Calculated properties

gaseous SbOCl (name: chlorooxoantimony) was studied in G0W0@ωB97X-D3(BJ)//ωB97X-D3(BJ) (remark: not checked against measurements), where its binding energy of occupied level 8 counted down from the HOMO, degenerate levels counted once equals 25.1 eV and its binding energy of occupied level 9 counted down from the HOMO, degenerate levels counted once equals 28.2 eV.
Within r2SCAN+rVV10, a wurtzite-type Zn$_{0.67}$Mg$_{0.33}$O(0001) capacitor with Si-terminated CoSi$_2$(111) electrodes at zero bias (8 cation planes thick, ordered alloy with zigzag chains of the rarer cation, fluorite-type CoSi2 strained to fit the film, single domain, at the interface that the polarization points toward) (remark: not checked against measurements; an electrode reconstructed; an interface reacted) is found to have a density of atomic contacts across the interface between film-side Zn and electrode-side Si of 7.3 per nm², a minimum Zn(film)–Si(electrode) interatomic distance d$_{min}$ of 2.49 Å, an average Zn(film)–Si(electrode) bond length of 2.51 Å, a density of atomic contacts across the interface between film-side Mg and electrode-side Si of 1.2 per nm², a minimum Mg(film)–Si(electrode) interatomic distance d$_{min}$ of 2.77 Å and an average Mg(film)–Si(electrode) bond length of 2.77 Å.